First-principles data

1. transition state for the gas-phase protolysis reaction MoBr4 + HCl → MoBr3Cl + HBr, on the S = 1 surface: ωB97X-D3(BJ) breaking Mo–Br bond length 2.52 Å, MBO of the breaking Mo–Br bond 0.89, breaking H–Cl bond length 1.32 Å, MBO of the breaking H–Cl bond 0.85, Mo-Cl distance (forming bond) 2.52 Å, Mayer's bond order for the nascent molybdenum-chlorine bond 0.53